DFT results

orthorhombic NbAl (Cmmm, no. 65) / WC / D(E) averaged from about 0.2 eV below to about 0.2 eV above EF 0.475 states/eV per atom / average Fermi velocity 5.238 10⁵ m/s / direction-averaged Drude plasma frequency 5.500 eV / ρ × λ (directional average) 11.19 10⁻¹⁶ Ω m²
Sb4Se3 (Pnma), at 1.5 GPa / r2SCAN+D3(BJ) / volume per atom 29.7 Å3/atom
Sr2CAs2ClBr (Cm), -1% uniaxial strain along [010] / HSE06 / calculated electronic band gap 1.83 eV
tetragonal RbK₂OCl (P4/mbm, no. 127) / SevenNet-l3i5 (machine-learned potential) / bulk modulus K 17 GPa